Formula, Symmetry, Case, Method, Remark, Result
C10H2I2O2S2, P21/c, at 6 GPa, HSE12, -, calculated bandgap 0.92 eV
Bi2PS, R-3m, -, r²SCAN, -, mean Fermi speed 8.666 10⁵ m/s
AlMn3Te6, #6, -, HSE, -, net magnetization 1.20 μ_B/atom
Al2Sc3Y3N8, #160, +0.75% strain applied along the [1-100] axis, PET-OMAD-S (machine-learned potential), -, cell volume per atom 11.6 A^3/atom
MoZr3CN3, #123, -, r²SCAN, -, density 7.492 g/cc; mean nearest-neighbour (NN) spacing 2.239 Å; lattice parameter a 4.580 Å; c 4.477 Å; average Mo-site bond length (6 nearest neighbors) 2.273 Å
BeZrIrAl, P-42m, -, GGA-PBEsol, -, reflectivity at 589 nm 50.12 %; real part of the complex refractive index at 589 nm 4.310; extinction coefficient κ (λ = 589 nm) 2.523; real part of the complex refractive index at 193 nm 1.654; extinction coefficient κ (λ = 193 nm) 2.642
Pt4MgCa, #216, -, SevenNet-0 (machine-learned potential), without LO-TO splitting, top zone-centre optical mode 239 cm^-1
HgCu2SiSe2Te2, #5, -, r²SCAN, -, density 6.280 g/cc; mean nearest-neighbour (NN) spacing 2.468 Å
NbPd2Al, P4/mmm, -, GGA-PBEsol, -, bulk modulus 195 GPa
Hg2Cd3Se3Te2, #160, at a pressure of 4 GPa, GGA-PBEsol, -, electronic density of states near the Fermi level (within about 0.2 eV) 0.368 states/eV per atom
Mg3Cd2S3Se2, #44, -, GW (G₀W₀@r2SCAN), -, "calculated direct gap E_g,dir 3.211 eV"
PdNi11Hf2Ca2, #139, -, SevenNet-0 (machine-learned potential), -, enthalpy of formation -0.21 eV atom⁻¹
BiFeCu, #129, "uniaxially strained by +1.6% along [001], zero transverse strain", GGA-PBEsol, -, electronic density of states near the Fermi level (within about 0.2 eV) 0.406 states/eV per atom; near-E_F spin polarization -9.18 %; max. atomic spin moment m_s 2.494 Bohr magnetons; orbital moment of the most magnetic element 0.117 Bohr magnetons; strain energy E_s 1.190 meV/atom; uniaxial stress (tension positive) 1.614 GPa
V3CoGe2, #156, -, PET-OMat-S (machine-learned potential), -, cell volume per atom 13.2 A^3/atom
Sc2PdSb3, P-4m2, -1.5% biaxial strain in the (001) plane, HSE, -, electronic density of states near the Fermi level (within about 0.2 eV) 0.422 states/eV per atom
Cu2SnSeTe2, Cmc21, -, SevenNet-0 (machine-learned potential), -, enthalpy of formation -0.21 eV atom⁻¹